compound; symmetry; method; result
CsC₈P; C2/m, No. 12; a learned potential, on a structure that the potential relaxed and DFT didn't; "mean atomic volume of the structure optimised with a machine-learned potential and not with DFT 14.25 Å^3/atom; ΔEf with both energy and relaxation from an ML potential instead of DFT -0.022 eV atom⁻¹; ΔE_MLIP vs. competing phases (MLIP-relaxed, not DFT-relaxed) 92 meV atom⁻¹"
Cu5Sn2S7; C2; PBE; "D_calc 4.60 g/cm^3; decomposition energy (negative if stable) -30 meV atom⁻¹; cohesive energy per atom 3.59 eV atom⁻¹; electronic DOS g(EF) 0.38 per eV per atom"